DFT results

When the (010) surface of Ca2Ga3Al in Cm (4.5 Å film) is calculated with HSEsol (remark: doubtful: it includes the strain energy of another functional's geometry), the specific surface energy is 1.03 J/m2.

We ran PET-MAD-S 1.6 (machine-learned potential) on a (101)-oriented surface of NbPd in P4/mmm, no. 123 (thickness t = 9.2 Å) and found that its specific surface energy is 2.26 J/m2.

When a (110)-oriented surface of AgGd₂Zn in P4/mmm, no. 123 (thickness t = 10.1 Å) is calculated with HSE (remark: doubtful: it includes the strain energy of another functional's geometry), the specific surface energy is 1.02 J/m2.

When the (100) surface of ScBiO3 in Pnma (5.8 Å film) is calculated with DFT-LDA (remark: doubtful: it includes the strain energy of another functional's geometry), the specific surface energy is 1.18 J/m2.

We ran PET-MAD-S 1.6 (machine-learned potential) on the (100) surface of PdAuSn6Sb2 in C2 (11.6 Å film) (remark: doubtful: the cells may differ in a second way, such as a distortion that only some of them made, so their differences needn't come from the stated change) and found that its specific surface energy is 0.28 J/m2.

We ran r2SCAN+rVV10 on a (100)-oriented surface of N₄Ti₃Zr in I4/mmm, no. 139 (thickness t = 8.6 Å) and found that its specific surface energy is 1.74 J/m2.

When the (100) surface of Mg2ZnN2 in I4/mmm (9.4 Å film) is calculated with GAM, the specific surface energy is 1.24 J/m2.

We ran GGA-PBEsol on the (010) surface of Nb5Te in Cmmm (13.7 Å film) and found that its specific surface energy is 2.93 J/m2.